DFT results

gallium scandium hydride GaSc2H9 (P-3m1, trigonal) by PET-OMat-S (machine-learned potential) -> wavenumber of the lowest-lying optical phonon at the Brillouin zone centre (negative if imaginary) -469.9 cm-1
Ge2ZrTiO6 (P4mm) by MACE-MPA-0 (machine-learned potential) (remark: without LO-TO splitting) -> top zone-centre optical mode 846 cm-1
YGe2SbTe5 (P3m1, trigonal) by PBE -> mh* (harmonic average over directions) 0.165 m0
lanthanum cobalt silicide LaCo3Si2 (P6/mmm, hexagonal) by SevenNet-l3i5 (machine-learned potential) -> bulk modulus K 151 GPa
CuAu-ordered GaAlN2 (P-4m2, tetragonal), -3% uniaxial strain along [001] by PBE -> static k value 9.5
Sc3Al2N5 (R-3m), +1.2% biaxial strain in the (0001) plane by PBEsol -> strain perpendicular to the (0001) plane -0.471 %
BaNiOSe (Cmcm, orthorhombic), -1% uniaxial strain along [100] by PBE -> computed E_gap 0.00 eV
chalcopyrite AGS (I-42d, tetragonal) by r2SCAN -> enthalpy of formation -0.64 eV/atom [measured: formation enthalpy -302.8 kJ/mol, or -0.7846 eV/atom (298 K, EMF)]
GeSnO4 (F-43m) by BLYP (remark: doubtful) -> mh* (harmonic average over directions) 2.662 m0
WHf2TiS5Se3 (Pm, monoclinic) by r2SCAN -> average DOS within approximately ±0.4 eV of the Fermi level 0.329 states/eV per atom
CaIn2SbP (P63mc, hexagonal) by PBE -> enthalpy of formation -0.48 eV/atom
SiGe (P3m1), +3.6% biaxial strain in the (0001) plane by B3PW91 -> computed E_gap 0.92 eV [measured: Si0.5Ge0.5 (alloy, amorphous): optical gap 1.43 eV (film, hydrogenated a-Si,Ge:H, about 50 at.% Ge, magnetron sputtered, Tauc plot)]
rubidium potassium manganese fluoride RbK2Mn2F7 (I4/mmm, tetragonal), +1.5% biaxial strain in the (001) plane, other dimensions held by PBE (remark: not the ground state) -> largest single-site spin moment (m_max) 4.147 μ_B, strain-induced change in total energy 2.388 meV per atom, mean in-plane normal stress in the tension-positive convention 1.476 GPa
TaWMoRu (F-43m), +3% biaxial strain in the (001) plane by PBEsol -> mass density 14.59 g/cm3, average nearest-neighbor distance ⟨dNN⟩ 2.751 Å, shortest Ta nearest-neighbour distance 2.751 Å, distance from tantalum to the furthest atom in its first coordination sphere 2.751 Å, strain perpendicular to the (001) plane -2.348 %
NiZnSi2O6 (C2/c, monoclinic) by PBE+U -> lattice parameter a 9.817 Å, unit cell dimension b 9.173 Å, cell parameter along the c axis 5.342 Å, conventional unit cell angle β 111.0 degrees
NiFe intermetallic (R-3m, rhombohedral) by vdW-DF2 -> enthalpy of formation -0.01 eV/atom
Ru6AgNi (P-6m2) by LDA (VWN) -> average DOS within approximately ±0.2 eV of the Fermi level 1.517 states/eV per atom
Al2SeS, sheet, on the lattice of Ga2SeS by WC -> computed E_gap 1.95 eV
LiInSe2 (LISe) (P3m1, trigonal) by PBEsol -> modulus of rigidity (Hill average) 11.49 GPa, aggregate Young's modulus Y (VRH) 30.69 GPa, c11 58.57 GPa, c12 31.20 GPa, c13 16.88 GPa, c33 41.47 GPa
FeCo9 intermetallic (Amm2, orthorhombic), -1% uniaxial strain along [010] by PBE -> lattice parameter a 4.068 Å, unit cell dimension b 2.472 Å, cell parameter along the c axis 21.71 Å, mass density 8.921 g/cm3, average nearest-neighbor distance ⟨dNN⟩ 2.472 Å, shortest Fe nearest-neighbour distance 2.472 Å
rutile zinc difluoride by PBEsol+D3(BJ) (remark: doubtful) -> mh* (harmonic average over directions) 3.026 m0
CsAu3O2 (P-3m1), -0.75% biaxial strain in the (10-10) plane by TPSS (remark: doubtful) -> conduction-band effective mass 1.81 m0
PtP2SnSe6 (C2, monoclinic) by rev-vdW-DF2 -> shortest Sn nearest-neighbour distance 2.858 Å, distance from tin to the furthest atom in its first coordination sphere 3.270 Å
tungsten vanadium sulfide WVS4, two-dimensional structure, -1.5% biaxial strain in its plane by PBEsol -> E_vac − EF 5.85 eV